Simulation summary

Ni2CuC2 [P-3m1] was studied in DFT (r2SCAN) (remark: the magnetic order is undecided), where its site magnetic moment (max.) equals 0.82 μ_B, its saturation magnetization equals 0.33 T, its Fermi-level spin polarization magnitude equals 67 % and its magnetic energy difference ΔE = E_other − EFM (lowest-energy other order) equals 0.0 meV per magnetic atom.